Q: What does r2SCAN+rVV10 give for monoclinic Ca₂RhBi₂ in C2/m?
A: The electron occupation of the 4d subshell per rhodium atom is 8.7, the DOS-weighted average of E − EF over occupied Rh 4d states is -2.13 eV, the electron occupation of the 6s subshell per bismuth atom is 1.8, the DOS-weighted average of E − EF over occupied Bi 6s states is -11.34 eV, the electron occupation of the 6p subshell per bismuth atom is 4.0 and the DOS-weighted average of E − EF over occupied Bi 6p states is -2.99 eV.

Q: What does r2SCAN give for orthorhombic Na₂ZnGe in Cmcm?
A: The minimum zinc–germanium bond distance d_min is 2.40 Å and the minimum sodium–germanium bond distance d_min is 3.12 Å.

Task: estimate the r2SCAN result for trigonal Eu₂H₃I in P3̄m1.
Answer: electron density-of-states effective mass 1.6 m₀, CB effective density of states at 300 K 4.9e+19 cm^-3, energy separation to the next conduction band of the same spin 0.00 eV, energy separation to the opposite-spin conduction band minimum 0.60 eV, mh* 0.24 m₀ and DOS effective mass m*_DOS (holes) 0.27 m₀

Task: estimate the r2SCAN result for tetragonal Y₃RuAu₂ in P4/mmm.
Answer: orbital-resolved DOS at EF for Y 4d (eV⁻¹ per Y atom) 0.57, orbital-resolved DOS at EF for Ru 4d (eV⁻¹ per Ru atom) 0.38 and orbital-resolved DOS at EF for Au 5d (eV⁻¹ per Au atom) 0.087

Task: estimate the r2SCAN result for cubic Ru₂ZrIn in Fm3̄m.
Answer: Drude plasma energy ħΩ_p 4.28 eV, Fermi velocity vF (rms) 3.48 ×10⁵ m/s and λ × ρ0 10.1 ×10⁻¹⁶ Ω m²

Task: estimate the r2SCAN result for tetragonal YZrCu in P4/nmm.
Answer: (ρλ)_max (worst transport axis) 49.9 ×10⁻¹⁶ Ω m²

Q: What does r2SCAN give for tetragonal YTiSb in P4/nmm (remark: metallic, and in good metals electrons carry most of the heat)?
A: The electronic thermal conductivity κe at 300 K estimated using the Wiedemann-Franz law is 16 W/mK, the bulk modulus divided by modulus of rigidity is 1.73, the compressional wave velocity is 5.05 km s⁻¹, the transverse acoustic velocity is 2.89 km s⁻¹, the mean sound speed is 3.21 km s⁻¹, the Debye temp. is 334 K and the κ_min is 0.74 W/mK.

Q: What does r2SCAN give for trigonal PaSc₂Os₃ in P3̄m1?
A: The average imaginary part of the interband relative permittivity (800–2500 nm) is 23.